Calculated properties

crystal & space group & system & functional & remark & result \\
\hline
BaCoHfO4 & I4mm & - & LDA & - & mean density of states in a window of roughly ±0.2 eV centred on EF 0.376 states/eV per atom; spin polarisation in the vicinity of the Fermi level -69.24 %; largest atomic spin magnetic moment 1.254 Bohr magnetons \\
TiSnS2Se2 & C2/m, no. 12 & under uniaxial strain of +3% in the [010] direction & vdW-DF & - & mean density of states in a window of roughly ±0.2 eV centred on EF 0.299 states/eV per atom; ΔE vs. the undeformed cell 5.122 meV atom⁻¹; uniaxial stress σ (positive in tension) 2.202 GPa \\
Sr2Ti2Sb2OF2 & I4/mmm, no. 139 & +1.5% (001) biaxial strain, out-of-plane dimension fixed & PBE & - & mean density of states in a window of roughly ±0.2 eV centred on EF 0.414 states/eV per atom; ΔE vs. the undeformed cell 4.943 meV atom⁻¹; half-trace of the in-plane stress tensor (compression negative) 2.737 GPa \\
TaPbSe2 & P-6m2, no. 187 & shear strain of +6.75% between the [0001] and [1-100] directions & r2SCAN & - & mean density of states in a window of roughly ±0.2 eV centred on EF 0.420 states/eV per atom; Fermi velocity averaged over the Fermi surface 5.214 10⁵ m/s \\
Pb5C4Ge & Imm2, no. 44 & - & PBEsol+D3(BJ) & - & mean density of states in a window of roughly ±0.2 eV centred on EF 0.108 states/eV per atom \\
cubic Laves phase SrIr2 & - & under uniaxial strain of -1.2% in the [111] direction & optB88-vdW & doubtful: the average over energy may be far from the value at the Fermi level itself, and can even change the other way & mean density of states in a window of roughly ±0.2 eV centred on EF 1.032 states/eV per atom \\
WMoMnB2 & Cmmm & -0.75% biaxial strain in the (001) plane & PBEsol & - & mean density of states in a window of roughly ±0.2 eV centred on EF 0.509 states/eV per atom; spin polarisation in the vicinity of the Fermi level 12.88 %; largest atomic spin magnetic moment 1.786 Bohr magnetons; ΔE vs. the undeformed cell 1.978 meV atom⁻¹; half-trace of the in-plane stress tensor (compression negative) -4.042 GPa \\
PtPd2NiGe4 & Pm, no. 6 & under biaxial strain of -4.5% in the (001) plane & AM05 & - & mean density of states in a window of roughly ±0.2 eV centred on EF 0.359 states/eV per atom; ΔE vs. the undeformed cell 41.68 meV atom⁻¹; half-trace of the in-plane stress tensor (compression negative) -9.539 GPa \\
Co2Ru2GeSi3 & Pm, no. 6 & - & PBE & - & mean density of states in a window of roughly ±0.2 eV centred on EF 0.612 states/eV per atom; spin polarisation in the vicinity of the Fermi level 1.45 %; largest atomic spin magnetic moment 0.510 Bohr magnetons \\
cobalt monoarsenide (CoAs) & P63/mmc, no. 194 & - & AM05 & - & mean density of states in a window of roughly ±0.2 eV centred on EF 0.665 states/eV per atom; Fermi velocity averaged over the Fermi surface 4.595 10⁵ m/s \\
K2TlIn & F-43m, no. 216 & under uniaxial strain of -0.8% in the [110] direction & PBE & - & mean density of states in a window of roughly ±0.2 eV centred on EF 0.256 states/eV per atom; Fermi velocity averaged over the Fermi surface 5.442 10⁵ m/s; ΔE vs. the undeformed cell 0.121 meV atom⁻¹; uniaxial stress σ (positive in tension) -0.091 GPa \\
Ru2NiGe2Si & P3m1, no. 156 & pressurized to 12 GPa & r2SCAN & - & mean density of states in a window of roughly ±0.2 eV centred on EF 0.907 states/eV per atom \\
ordered Bi2S1.5Te1.5 & Immm, no. 71 & - & rSCAN & - & mean density of states in a window of roughly ±0.2 eV centred on EF 0.593 states/eV per atom \\
CoNi3Ge2Si2 & Pm, no. 6 & shear strain of +2.25% between the [001] and [010] directions & AM05 & - & mean density of states in a window of roughly ±0.2 eV centred on EF 0.285 states/eV per atom \\
TaNb3As2P2 & Cm, no. 8 & under uniaxial strain of +0.8% in the [100] direction & PBE & - & mean density of states in a window of roughly ±0.2 eV centred on EF 0.165 states/eV per atom; ΔE vs. the undeformed cell 0.600 meV atom⁻¹; uniaxial stress σ (positive in tension) 1.537 GPa \\
Au2CuInSn & P3m1 & -4.5% biaxial strain in the (11-20) plane, other dimensions held & r2SCAN & - & mean density of states in a window of roughly ±0.2 eV centred on EF 0.259 states/eV per atom; ΔE vs. the undeformed cell 58.09 meV atom⁻¹; half-trace of the in-plane stress tensor (compression negative) -11.91 GPa \\
ZrTaCN & P4/mmm, no. 123 & - & r2SCAN & - & mean density of states in a window of roughly ±0.2 eV centred on EF 0.314 states/eV per atom; Fermi velocity averaged over the Fermi surface 9.138 10⁵ m/s \\
CdTiH3F3 & Pmmm & +2.4% uniaxial strain along [010] & revPBE & - & mean density of states in a window of roughly ±0.2 eV centred on EF 0.133 states/eV per atom; spin polarisation in the vicinity of the Fermi level 74.49 %; largest atomic spin magnetic moment 0.374 Bohr magnetons \\
MnFePtPd & Cmmm & on the lattice of MnFePtNi & PBEsol & - & mean density of states in a window of roughly ±0.2 eV centred on EF 1.421 states/eV per atom; spin polarisation in the vicinity of the Fermi level 10.13 %; largest atomic spin magnetic moment 2.764 Bohr magnetons \\
AlCu & R-3m, no. 166 & under uniaxial strain of +1% in the [0001] direction & TPSS & - & mean density of states in a window of roughly ±0.2 eV centred on EF 0.325 states/eV per atom; Fermi velocity averaged over the Fermi surface 9.386 10⁵ m/s \\
B2 ScAg & Pm-3m, no. 221 & - & PBEsol & - & mean density of states in a window of roughly ±0.2 eV centred on EF 0.866 states/eV per atom; Fermi velocity averaged over the Fermi surface 4.275 10⁵ m/s; shear modulus (VRH average) 36.26 GPa; VRH-averaged elastic modulus E 96.08 GPa; elastic constant C11 122.5 GPa; elastic constant C12 75.93 GPa \\
VSbS3 & P3m1 & - & PBE & - & mean density of states in a window of roughly ±0.2 eV centred on EF 0.239 states/eV per atom; spin polarisation in the vicinity of the Fermi level 99.41 %; largest atomic spin magnetic moment 2.313 Bohr magnetons \\
Si & Pm-3m & -1% biaxial strain in the (111) plane & LDA & - & mean density of states in a window of roughly ±0.2 eV centred on EF 0.413 states/eV per atom; Fermi velocity averaged over the Fermi surface 13.01 10⁵ m/s; ΔE vs. the undeformed cell 1.493 meV atom⁻¹; half-trace of the in-plane stress tensor (compression negative) -1.175 GPa \\
AuGaAl & F-43m, no. 216 & cell parameters taken from CuGaAl & PBE & - & mean density of states in a window of roughly ±0.2 eV centred on EF 0.260 states/eV per atom; Fermi velocity averaged over the Fermi surface 12.03 10⁵ m/s \\
SnPtSe4 & P2/m & +1% biaxial strain in the (100) plane & rev-vdW-DF2 & - & mean density of states in a window of roughly ±0.2 eV centred on EF 0.111 states/eV per atom; ΔE vs. the undeformed cell 1.701 meV atom⁻¹; half-trace of the in-plane stress tensor (compression negative) 1.145 GPa \\
BaSrRu2O6 & Amm2, no. 38 & under biaxial strain of +1% in the (010) plane & rSCAN & - & mean density of states in a window of roughly ±0.2 eV centred on EF 0.566 states/eV per atom \\
Ni5Ga3 & Cmmm, no. 65 & - & revTPSS & - & mean density of states in a window of roughly ±0.2 eV centred on EF 0.497 states/eV per atom \\
Pb2RuSnO6 & P4/mmm, no. 123 & - & PBEsol & - & mean density of states in a window of roughly ±0.2 eV centred on EF 0.378 states/eV per atom \\
ordered TiGa0.5Al0.5 & P4/mmm, no. 123 & under uniaxial strain of +1.5% in the [110] direction & LDA & - & mean density of states in a window of roughly ±0.2 eV centred on EF 0.829 states/eV per atom; Fermi velocity averaged over the Fermi surface 3.471 10⁵ m/s \\
YZrS2 & R-3m & - & LDA & - & mean density of states in a window of roughly ±0.2 eV centred on EF 0.476 states/eV per atom; Fermi velocity averaged over the Fermi surface 7.304 10⁵ m/s \\
PdRhCo4Pt2 & P2/m, no. 10 & - & PBEsol & - & mean density of states in a window of roughly ±0.2 eV centred on EF 1.113 states/eV per atom; spin polarisation in the vicinity of the Fermi level -59.35 %; largest atomic spin magnetic moment 1.890 Bohr magnetons \\
HfVNbN3 & Imm2, no. 44 & - & PBE & - & mean density of states in a window of roughly ±0.2 eV centred on EF 0.430 states/eV per atom \\